Simulation summary

B3LYP predicts that NaCu$_{15}$Al$_{16}$Se$_{24}$S$_8$ in P1, no. 1 has a calculated band gap including spin-orbit coupling of 2.65 eV, a mass density of 4.15 g/cc and an energy relative to the most stable decomposition products of 12 meV/atom.